Task: estimate the r2SCAN+rVV10//rev-vdW-DF2 result for Ru(acac)2(CO)2* -> Ru(CH3C(O)CHC(CH2)O)(acac)(CO)2* + H* on Ru(10-15), B precoverage 10.6 per nm² (1.69 nm² cell, acac: acetylacetonate) (remark: the same calculation in rev-vdW-DF2 missed its lab check on clean surfaces' barriers; the search may have missed a lower arrangement of the layer).
Answer: apparent activation energy relative to the gas-phase reactant -2.91 eV

Q: What does r2SCAN+rVV10//rev-vdW-DF2 give for MoO2F2* → MoOF2* + O* on Mo(110) already carrying 10.7 × 10¹⁴ CO/cm² (simulation cell of 1.12 nm² in the surface plane) (remark: the same calculation in rev-vdW-DF2 missed its lab check on clean surfaces' barriers; the layer rearranges into a higher form than its reference, and a lower one may exist; any barrier to entering the layer is left out)?
A: The apparent activation energy relative to the gas-phase reactant is -1.90 eV.

Q: What does optB88-vdW//rev-vdW-DF2 give for the reaction Rh(MeCp)(chd)* → Rh(MeCp)* + chd* on Rh(211) precovered with 7.9 O per nm² (1.78 nm² cell, chd: 1,3-cyclohexadiene) (remark: the same calculation in rev-vdW-DF2 missed its lab check on clean surfaces' barriers; the barrier may be too high, as the path starts above the reactants' lowest state; the surface itself rearranges; the layer rearranges into a higher form than its reference, and a lower one may exist)?
A: The apparent activation energy relative to the gas-phase reactant is -0.44 eV.